Computed values

Within r2SCAN, NbMnFe (Imma) is found to have a volume of 13.8 Å³ per atom.
Ba2IrPdN (P4/mmm) was studied in r2SCAN+rVV10, where its electrons per atom (filled shells, N 2p) equals 4.2 and its band centre from the Fermi level (filled shells, N 2p) equals -4.69 eV.
Within r2SCAN+rVV10, CaLaY2Se4 (P2/m) is found to have a volume of 25.2 Å³ per atom.
Rb$_2$KNbOF$_5$ (I4mm, no. 107) was studied in HSE06, where its sizes of the largest moments within atomic spheres (Nb) equals 0.39 μB.
CaPd9Bi2 (P4/mmm) was studied in r2SCAN, where its unscreened plasma energy of free electrons equals 2.71 eV, its plasmonic quality −ε1/ε2 at 633 nm equals 0.10, its sunlight absorbed by an opaque piece equals 38 %, its daylight through a 10 nm film equals 16 %, its width of hyperbolic range equals 0.00 eV and its mean interband ε2 from 800 to 2500 nm equals 45.
La2Rh5C3 (P4/mbm) was studied in r2SCAN, where its states at the Fermi level equals 0.59 per eV per atom.
Within r2SCAN, LiGdP$_4$O$_{12}$ (C2/c, no. 15) is found to have a volume of 12.5 Å³ per atom.
Within r2SCAN, Hf$_2$TiNi$_4$As$_4$ (Pm, no. 6) is found to have a mean Bader basin volume (Hf) of 13.2 Å³, a mean Bader basin volume (Ti) of 10.2 Å³, a mean Bader basin volume (Ni) of 12.8 Å³ and a mean Bader basin volume (As) of 20.1 Å³.